## LuAg (space group Pm-3m)
PBE results
electronic density of states near the Fermi level (within about 0.2 eV): 0.551 states/eV per atom
avg. Fermi velocity vF: 6.173 10⁵ m/s
Hill shear modulus: 31.34 GPa
Young's modulus (Voigt–Reuss–Hill average): 82.36 GPa
elastic stiffness c11: 103.6 GPa
elastic stiffness c12: 58.87 GPa

## NaNbOH3 (space group P-1, No. 2)
PBE results
crystallographic density Dx: 3.129 g/cm³
average nearest-neighbor distance: 1.962 Å
lattice constant a: 4.869 Å
length of lattice vector b: 5.146 Å
unit-cell parameter c: 5.886 Å
average distance from the Na site to its 4 nearest neighbors: 2.255 Å